At the r²SCAN level, a self-trapped hole in GeAt4O12 (space group P-1) shows a self-trapping energy of 0.17 eV, a level position above the VBM of 1.35 eV and a distortion energy E_dist of 1.18 eV. At the r²SCAN level, a self-trapped hole (STH) in rhombohedral lanthanum gallate (space group R-3c) shows a self-trapping energy of 0.34 eV, a level position above the VBM of 1.28 eV and a distortion energy E_dist of 0.94 eV. At the r²SCAN level, a self-trapped electron in RbAlSiO4 (space group Pna21) (remark: no self-trapped carrier was found) shows a self-trapping energy of 0.00 eV. According to r²SCAN, a self-trapped hole in CsOH (space group Pnma) has a self-trapping energy of 1.10 eV, a level position above the VBM of 3.11 eV, a distortion energy E_dist of 2.01 eV and a hopping barrier of 0.16 eV. According to r²SCAN, a self-trapped hole in CuAlTeS (space group Cc) (remark: no self-trapped carrier was found) has a self-trapping energy of 0.00 eV. At the r²SCAN level, a self-trapped hole (STH) in CaMg3SiN4 (space group I4_1/a) shows a self-trapping energy of 0.24 eV, a level position above the VBM of 1.02 eV and a distortion energy E_dist of 0.78 eV. According to r²SCAN+rVV10, a self-trapped electron in GeSb2Te4 (space group R3m) (remark: no self-trapped carrier was found) has a self-trapping energy of 0.00 eV. At the r²SCAN level, a self-trapped hole (STH) in rhodium diarsenide (space group P2_1/c) (remark: no self-trapped carrier was found) shows a self-trapping energy of 0.00 eV. According to r²SCAN, a self-trapped hole in Be2PN3 (space group Cmc21) has a self-trapping energy of 0.08 eV, a level position above the VBM of 1.37 eV, a distortion energy E_dist of 1.29 eV and a hopping barrier of 0.08 eV. According to r²SCAN, a self-trapped hole in CaV2O6 (space group C2/m) has a self-trapping energy of 0.50 eV, a level position above the VBM of 1.40 eV and a distortion energy E_dist of 0.90 eV. According to r²SCAN, a self-trapped electron polaron in tetragonal scheelite bismuth vanadate has a self-trapping energy of 0.42 eV, a level position below the CBM of 1.08 eV and a distortion energy E_dist of 0.66 eV. At the r²SCAN level, a self-trapped hole (STH) in CaBi4O9 (space group P2/c) (remark: no self-trapped carrier was found) shows a self-trapping energy of 0.00 eV. According to r²SCAN, a self-trapped hole (STH) in rock-salt strontium oxide has a self-trapping energy of 0.36 eV, a level position above the VBM of 1.32 eV and a distortion energy E_dist of 0.96 eV. At the r²SCAN level, a self-trapped hole (STH) in thortveitite (scandium disilicate) shows a self-trapping energy of 0.85 eV, a level position above the VBM of 2.11 eV, a distortion energy E_dist of 1.26 eV and a hopping barrier of 0.39 eV. At the r²SCAN level, a self-trapped electron polaron in TiGe2O6 (space group C2/c) shows a self-trapping energy of 0.65 eV, a level position below the CBM of 1.61 eV, a distortion energy E_dist of 0.96 eV and a hopping barrier of 0.21 eV. At the r²SCAN+rVV10 level, a self-trapped electron polaron in rock-salt strontium selenide (space group Fm-3m) (remark: no self-trapped carrier was found) shows a self-trapping energy of 0.00 eV.